DFT results

r2SCAN+U run on Ni2SbO3 (#2) finished: elastic constant (C11) = 167 GPa, elastic constant (C12) = 76.1 GPa, elastic constant (C13) = 50.3 GPa, elastic constant (C22) = 204 GPa, elastic constant (C23) = 68.0 GPa, elastic constant (C33) = 182 GPa